DFT results

Q: What does LAK with a full core hole on r2SCAN geometries give for an O atom (neighbours Zn at 2.04 Å (which has 5 O), In at 2.06 Å (6 O), In at 2.13 Å (6 O), Ga at 2.25 Å (5 O)) in amorphous In-Ga-Zn oxide (In:Ga:Zn = 3:1:2) (defect-free, quenched sample 7, 1 eV broadening, energy scale calibrated to ZnO's measured peak) (remark: such values missed their lab check; a learned potential made the glass)?
A: The onset of the O K-edge absorption (where the cross-section reaches 0.25 Mb) is 531.09 eV, the centroid of the O K-edge absorption (over 528 to 548 eV) is 538.59 eV, the peak energy of the O K-edge absorption (1st of 4 peaks) is 532.3 eV, the peak energy of the O K-edge absorption (2nd of 4 peaks) is 534.5 eV, the peak energy of the O K-edge absorption (3rd of 4 peaks) is 537.7 eV and the peak energy of the O K-edge absorption (4th of 4 peaks) is 541.0 eV.

Task: estimate the RPBE result for the C interstitial paired with an Al-site vacancy in ZrAl (Cmcm, no. 63) (in a hole beside the vacant site) (remark: not checked against measurements).
Answer: formation energy relative to that of off-center C on Al's site -0.11 eV, formation energy relative to that of C's most stable site (extreme Zr-rich limit, where a native defect costs no energy) 1.28 eV, formation energy relative to that of C's most stable site (extreme Al-rich limit, where a native defect costs no energy) 2.47 eV and formation energy relative to that of C's most stable site (chemical potentials midway between their two extremes) 1.88 eV

Q: What does r2SCAN+rVV10 give for C2H4 adsorbed on θ-TaN(0001), with a full layer of NH in the places of the next N (coverage 1.12 per nm², intact) (remark: an idealized termination)?
A: The net Bader charge on the adsorbate is -0.01 e and the work function change on adsorption is 0.01 eV.

Task: estimate the r2SCAN+rVV10//rev-vdW-DF2 result for the reaction Ni(tmeda)Cl2* → Ni(CH3N(CH2)CH2CH2N(CH3)CH3)Cl2* + H* on Ni/Si-terminated NiSi(111) precovered with 7.8 Ni per nm² (1.54 nm² cell, tmeda: tetramethylethylenediamine) (remark: the same calculation in rev-vdW-DF2 missed its lab check on clean surfaces' barriers; may be bound too weakly, as this method favours another spin; the clean surface's value is doubtful; it binds differently on the clean surface).
Answer: energy of the transition state less that on the clean surface, both relative to the gas -1.24 eV

Q: What does RPBE on r2SCAN geometries give for Li diffusion by exchange with a vacancy in RhAl (rhodium aluminide) (Pm-3m, no. 221) (Rh-site substitutional–vacancy pair, vacancy also on the Rh site) (remark: the same calculation in r2SCAN missed its lab check; an upper bound)?
A: The activation energy of diffusion at a fixed vacancy concentration is 3.12 eV.

Task: estimate the HISS result for Ga-site Sc paired with a native N interstitial in wurtzite gallium mononitride (μ_tot(q = +2) = 1 μB, μ_tot(q = +1) = 2 μB) (remark: the carrier changes its orbital on the way; such barriers missed their lab check, and real ones can be far lower).
Answer: Marcus capture barrier (hole capture at charge +1) 0.09 eV

Task: estimate the HSE06 ΔSCF result for an In atom (bonded to 6 O at 2.16 to 2.36 Å; 1.7 Å from the defect's centre; 1.0 Å into the amorphous In3GaZn2O8 from the interface) at an O vacancy with added 2 H (charge +4; at the interface) in a stack of amorphous HfO2 on an amorphous In3GaZn2O8 substrate (remark: atoms' shifts narrowly missed their lab check; one small model of the interface; includes a wider rearrangement of the stack; the passivant doesn't stay bonded at the defect).
Answer: core-level In 3d binding-energy shift (relative to the same atom without the defect) 1.10 eV

Q: What does LAK on r2SCAN geometries give for an O atom (neighbours In at 2.10 Å (which has 4 O), In at 2.17 Å (5 O), In at 2.24 Å (6 O), In at 2.41 Å (5 O); 2.57 Å from the defect) at an O vacancy (charge +2; the missing O was bonded to 3 In; nearest metals In at 2.2 Å, In at 2.4 Å, In at 2.6 Å, In at 3.0 Å and In at 3.4 Å) in amorphous In2O3 (a-In2O3) (remark: such values missed their lab check; a learned potential made the glass)?
A: The quadrupole coupling C_Q of ¹⁷O is 2.45 MHz and the field-gradient asymmetry η is 0.76.

Task: estimate the r2SCAN-D4//ωB97X-D3(BJ) result for the gas-phase dissociation PdCp2 → PdCp + Cp (remark: not checked against measurements; a ground state's spin is unsure; a structure keeps a stray imaginary mode).
Answer: bond dissociation energy at 0 K 2.71 eV

Q: What does RPBE on rescaled r2SCAN geometries give for the Mn-Mn pair (Mn on Cu's site) in CuAl2 (I4/mcm) (θ phase structure, 96-site supercell, 2.33 Å apart, on lattice sites 2.40 Å apart, sharing 4 host neighbours, antiparallel moments) (remark: not checked against measurements; the functionals find different magnetic states)?
A: The binding energy (positive if they attract) is 0.242 eV.

Q: What does HSE06 give for Zr-site Pd in baddeleyite (zirconium(IV) oxide) (charge -1, spin 1/2, about C1 symmetry, nucleus: O with 1 Pd at 2.14 Å and 3 Zr at 2.16 to 2.27 Å, 2.14 Å from the atom with the most spin)?
A: The isotropic ¹⁷O hyperfine coupling a is -9.77 MHz, the axial ¹⁷O hyperfine coupling b (A∥ = a + 2b) is -3.16 MHz, the quadrupole coupling eQVzz/h of ¹⁷O is -3.54 MHz, the field-gradient asymmetry η is 0.15, the net spin on the atom (in its Voronoi cell) is 0.014 electrons and the net s spin on the atom (in its PAW sphere) is 0.001 electrons.

Task: estimate the DD-PBE0 on HSE06 geometries result for Hf-site Ti paired with Hf-site Zr in monoclinic hafnium(IV) oxide (P21/c, no. 14) (charge -2, spin 1, about C1 symmetry, nucleus: Ti with 7 O at 2.14 to 2.34 Å, part of the defect and with the most spin) (remark: transition-metal guests' couplings missed their lab check; much of the isotropic part may be the PAW potential's error; the orbital term is left out, and may be large).
Answer: isotropic ⁴⁷Ti hyperfine coupling a 39.2 MHz